Formula	System	Theory	Remark	Energy of the initial state relative to the neutral passivated site alone and HCl in the gas [eV]	Energy of the transition state relative to the neutral passivated site alone and HCl in the gas [eV]	Energy of the final state relative to the neutral passivated site alone and HCl in the gas [eV]	Reaction energy from separated reactants to separated products [eV]
a Si dangling bond (backed by two Si and one O) near the interface of HfO2/SiO2 on Si(001)	0.5 Å into the Si from interface 4, the lower (001) face of Si against SiO2, total charge 0, reaction: Si-H + HCl → Si-Cl + H2	RPBE	one path at one site in one model; not checked against measurements	0.37	1.23	0.04	-0.49
SiO2 on (001)-oriented Si	Si dangling bond (backed by three Si, a model of the Pb1 centre) near the interface, 0.6 Å into the Si from interface 2, total charge 0, reaction: Si-H + HCl → Si-Cl + H2	RPBE	one path at one site in one model; not checked against measurements	1.61	2.50	0.92	0.19
SiO2 on Si0.75Ge0.25(001) strained to the silicon lattice	Si dangling bond (backed by two Si and one Ge, a centre of the Pb family) near the interface, 0.9 Å into the Si0.75Ge0.25 from interface 1, total charge 0, reaction: Si-H + HCl → Si-Cl + H2	HSE06	one path at one site in one model; not checked against measurements	0.77	1.71	-0.01	-0.36
threefold-coordinated Si atom (C_3≡Si•) near the interface of SiO2 on polar 4H-SiC faces	0.8 Å into the 4H-SiC from interface 1, the Si face, (0001), of 4H-SiC against SiO2, total charge 0, reaction: Si-H + HCl → Si-Cl + H2	r2SCAN+rVV10	one path at one site in one model; not checked against measurements	0.12	1.51	0.30	0.33